Calculated properties

Q: What does r2SCAN meta-GGA give for trigonal CsGeBiCl6 [P312, no. 149]?
A: The c11 is 20.74 GPa, the c12 is 17.76 GPa, the c13 is 10.02 GPa, the c33 is 12.95 GPa and the c44 is 5.63 GPa.

Q: What does PET-OMat-S (machine-learned potential) give for Mg3SnSe4 [I-42m]?
A: The c11 is 52.97 GPa, the c12 is 35.56 GPa, the c13 is 35.19 GPa, the c33 is 47.93 GPa and the c44 is 8.33 GPa.

Q: What does PET-OMat-S (machine-learned potential) give for BaInP [P63/mmc]?
A: The c11 is 31.31 GPa, the c12 is 38.24 GPa, the c13 is 19.16 GPa, the c33 is 61.45 GPa and the c44 is 19.14 GPa.

Q: What does r2SCAN meta-GGA give for hexagonal Sc3CoPb3Ge2 [P-62m, no. 189] (remark: doubtful: the cell is unstable against strain in DFT)?
A: The c11 is 32.29 GPa, the c12 is 153.9 GPa, the c13 is 43.50 GPa, the c33 is 121.0 GPa and the c44 is -1.29 GPa.

Task: estimate the PET-OMat-S (machine-learned potential) result for tetragonal V8Cr [I4/mmm, no. 139].
Answer: c11 253.3 GPa, c12 132.9 GPa, c13 133.5 GPa, c33 258.8 GPa and c44 -1.81 GPa

Task: estimate the vdW-DF-C09 result for rhombohedral KAu3S2 [R-3m, no. 166].
Answer: c11 59.74 GPa, c12 63.06 GPa, c13 57.16 GPa, c33 97.89 GPa and c44 26.08 GPa

Task: estimate the HSEsol result for cubic In2CaGe [Fm-3m, no. 225] (remark: doubtful: the cell is unstable against strain in DFT).
Answer: c11 29.20 GPa, c12 51.08 GPa and c44 10.60 GPa

Q: What does GGA-PBEsol give for cubic TiRh2Ga [Fm-3m, no. 225] (remark: doubtful: the cell is unstable against strain in DFT)?
A: The c11 is 179.2 GPa, the c12 is 238.6 GPa and the c44 is 97.75 GPa.

Q: What does PET-OMAD-S (machine-learned potential) give for tetragonal In3PtAu2 [P4/mmm, no. 123]?
A: The c11 is 114.2 GPa, the c12 is 97.27 GPa, the c13 is 98.29 GPa, the c33 is 162.3 GPa and the c44 is 17.30 GPa.

Task: estimate the PET-OMat-S (machine-learned potential) result for rhombohedral Ge3ZnS3Se [R3m, no. 160] (remark: doubtful: it relaxed to a cell whose proportions differ from the given one's by over 8%).
Answer: c11 -9.37 GPa, c12 120.6 GPa, c13 12.94 GPa, c33 13.86 GPa and c44 -98.25 GPa

Task: estimate the PET-OMat-S (machine-learned potential) result for tetragonal MgGeSi2N4 [I-4, no. 82].
Answer: c11 257.6 GPa, c12 100.7 GPa, c13 134.3 GPa, c33 154.9 GPa and c44 -409.2 GPa

Task: estimate the GFN1-xTB (tight binding) result for Pd7Au [Fm-3m].
Answer: c11 137.0 GPa, c12 145.1 GPa and c44 25.57 GPa

Q: What does EAM (force field) give for MoCo2Ni [I-4m2]?
A: The c11 is 115.8 GPa, the c12 is 193.9 GPa, the c13 is 137.2 GPa, the c33 is 183.6 GPa and the c44 is 86.00 GPa.

Q: What does PET-MAD-S 1.6 (machine-learned potential) give for tetragonal La2W [I4/mmm, no. 139]?
A: The c11 is 76.37 GPa, the c12 is 25.87 GPa, the c13 is 18.54 GPa, the c33 is 99.23 GPa and the c44 is -2.88 GPa.

Task: estimate the GGA-PBEsol result for cubic VCu3 [Pm-3m, no. 221].
Answer: c11 190.0 GPa, c12 136.9 GPa, c44 79.09 GPa, ν (Hill average) 0.351, longitudinal acoustic velocity (polycrystalline average) 5.228 km s⁻¹ and speed of sound (shear waves, polycrystal) 2.504 km s⁻¹

Task: estimate the SevenNet-l3i5 (machine-learned potential) result for AuNi4In [P-6m2].
Answer: c11 176.4 GPa, c12 182.7 GPa, c13 70.78 GPa, c33 286.9 GPa and c44 13.74 GPa